| formula | space group | theory | result | measured |
|---|---|---|---|---|
| NdTiGe | P4/nmm | r2SCAN | mass density 6.46 g/cc; decomposition energy ΔE$_d$ (compound minus competing phases) 8 meV per atom; Fermi-level density of states 0.73 per eV per atom | - |
| CuAlI$_4$ | I-4 | r2SCAN+rVV10 | mass density 4.68 g/cc; decomposition energy ΔE$_d$ (compound minus competing phases) -24 meV per atom; cohesive energy 2.86 eV atom⁻¹ | - |
| T2 phase W$_5$SiB$_2$ | - | r2SCAN | mass density 15.97 g/cc; decomposition energy ΔE$_d$ (compound minus competing phases) -13 meV per atom; cohesive energy 7.38 eV atom⁻¹; Fermi-level density of states 0.48 per eV per atom | - |
| NaInZrBr$_6$ | R3 | vdW-DF-cx | mass density 4.13 g/cc | - |
| Rb$_2$AlBO$_4$ | F-43m | r2SCAN | mass density 4.35 g/cc; decomposition energy ΔE$_d$ (compound minus competing phases) 95 meV per atom; cohesive energy 5.35 eV atom⁻¹ | - |
| LiRuZnSb | F-43m | r2SCAN+rVV10 | mass density 8.04 g/cc; cohesive energy 3.11 eV atom⁻¹; Fermi-level density of states 0.628 per eV per atom | - |
| KNaSe | P4/nmm | r2SCAN+rVV10 | mass density 2.76 g/cc; decomposition energy ΔE$_d$ (compound minus competing phases) 11 meV per atom; cohesive energy 2.89 eV atom⁻¹ | - |
| CsLaMo$_2$O$_8$ | P4/nnc | r2SCAN | mass density 4.74 g/cc; decomposition energy ΔE$_d$ (compound minus competing phases) -26 meV per atom; cohesive energy 5.86 eV atom⁻¹ | - |
| NO2Cl | Pmmn | optB86b-vdW | mass density 1.82 g/cc; decomposition energy ΔE$_d$ (compound minus competing phases) 39 meV per atom | - |
| SrPt$_3$P | I4mm | PBEsol | mass density 13.10 g/cc; Fermi-level density of states 0.74 per eV per atom | - |
| In$_2$O$_2$(CO$_3$) | Cm | r2SCAN | mass density 5.40 g/cc; decomposition energy ΔE$_d$ (compound minus competing phases) 43 meV per atom; cohesive energy 4.95 eV atom⁻¹ | - |
| cryolite (sodium aluminum fluoride) | - | r2SCAN+rVV10 | mass density 3.08 g/cc; decomposition energy ΔE$_d$ (compound minus competing phases) -34 meV per atom; cohesive energy 4.68 eV atom⁻¹ | density = 2.9 g/cm³ (cryolite, monoclinic) |
| Cd$_2$B$_5$O$_9$At·H$_2$O | P1 | r2SCAN | mass density 4.92 g/cc; decomposition energy ΔE$_d$ (compound minus competing phases) 50 meV per atom | - |
| LiSi$_2$N$_3$ | Cmc2$_1$ | r2SCAN | mass density 3.00 g/cc; decomposition energy ΔE$_d$ (compound minus competing phases) -108 meV per atom; cohesive energy 5.54 eV atom⁻¹ | - |
| Cs2HF | Fm-3m | r2SCAN | mass density 4.68 g/cc; decomposition energy ΔE$_d$ (compound minus competing phases) 55 meV per atom; cohesive energy 2.65 eV atom⁻¹ | - |
| BaSrMg$_2$Rh | Pmmn | r2SCAN | mass density 3.73 g/cc; decomposition energy ΔE$_d$ (compound minus competing phases) 5 meV per atom; cohesive energy 2.80 eV atom⁻¹; Fermi-level density of states 0.66 per eV per atom | - |
| MnPd$_2$H | I-4m2 | r2SCAN | mass density 9.23 g/cc; cohesive energy 3.76 eV atom⁻¹; Fermi-level density of states 0.18 per eV per atom | - |
| ZnZrS$_2$Cl$_2$ | P-3m1 | r2SCAN+D4 | mass density 3.60 g/cc; decomposition energy ΔE$_d$ (compound minus competing phases) 93 meV per atom | - |
| SrPd9As2P3 | P63/mmc | r2SCAN | mass density 8.14 g/cc; decomposition energy ΔE$_d$ (compound minus competing phases) 41 meV per atom; cohesive energy 4.22 eV atom⁻¹; Fermi-level density of states 0.49 per eV per atom | - |
| Sr$_2$AgAs$_2$H | P3m1 | r2SCAN | mass density 5.04 g/cc; decomposition energy ΔE$_d$ (compound minus competing phases) 54 meV per atom | - |
| Ag3PO4 | P-43n | r2SCAN+rVV10 | mass density 6.49 g/cc; cohesive energy 4.30 eV atom⁻¹ | density = 6.37 g/cm³ |
| L10 MnIr | P4/mmm | r2SCAN | mass density 15.14 g/cc; decomposition energy ΔE$_d$ (compound minus competing phases) -132 meV per atom; cohesive energy 5.65 eV atom⁻¹; Fermi-level density of states 0.47 per eV per atom | - |
| CsHoS2 | P63/mmc | r2SCAN+rVV10 | mass density 5.33 g/cc | - |
| LuRu$_3$B$_2$ | P6/mmm | r2SCAN | mass density 10.77 g/cc; decomposition energy ΔE$_d$ (compound minus competing phases) 35 meV per atom; cohesive energy 6.44 eV atom⁻¹; Fermi-level density of states 0.59 per eV per atom | - |
| Pd3W4S14 | P312 | optB86b-vdW | mass density 6.10 g/cc; decomposition energy ΔE$_d$ (compound minus competing phases) 56 meV per atom | - |
| ordered K$_{0.5}$Na$_{0.5}$NbO$_3$ | Pmc2$_1$ | r2SCAN | mass density 4.49 g/cc; decomposition energy ΔE$_d$ (compound minus competing phases) 12 meV per atom; cohesive energy 5.93 eV atom⁻¹ | K0.5Na0.5NbO3 (alloy, Amm2): density = 4.46 g/cm³ (hot-pressed, dense ceramic) |
| SnClF | Aem2 | r2SCAN | mass density 4.28 g/cc; decomposition energy ΔE$_d$ (compound minus competing phases) 22 meV per atom; cohesive energy 3.59 eV atom⁻¹ | - |
| LaAc$_3$Ni | Pm-3m | r2SCAN | mass density 7.33 g/cc; cohesive energy 3.84 eV atom⁻¹; Fermi-level density of states 1.158 per eV per atom | - |
| MgZrIr$_2$ | P4/mmm | r2SCAN | mass density 12.78 g/cc; decomposition energy ΔE$_d$ (compound minus competing phases) 38 meV per atom; cohesive energy 6.21 eV atom⁻¹; Fermi-level density of states 0.17 per eV per atom | - |
| CoAlO$_3$ | R-3 | r2SCAN | mass density 5.22 g/cc; decomposition energy ΔE$_d$ (compound minus competing phases) 49 meV per atom; cohesive energy 5.64 eV atom⁻¹ | - |
| LiBI$_4$ | I-4 | r2SCAN+rVV10 | mass density 4.18 g/cc; cohesive energy 2.77 eV atom⁻¹ | - |
| TlAuBr$_4$ | I4/mcm | r2SCAN+rVV10 | mass density 6.11 g/cc; decomposition energy ΔE$_d$ (compound minus competing phases) 38 meV per atom; cohesive energy 2.46 eV atom⁻¹ | - |